Calculated properties

- BaCrN4Pu2 in Cmcm, No. 63: HSE06 theoretical energy gap for one spin direction 2.60 eV
- CuInMn4Se8 in F-43m, No. 216: HSE06 theoretical energy gap for one spin direction 1.10 eV
- Na2PaPuS4 in P2/m, No. 10: HSE06 theoretical energy gap for one spin direction 3.84 eV
- Ag2Cu2F5 in Cm: HSE06 theoretical energy gap for one spin direction 1.48 eV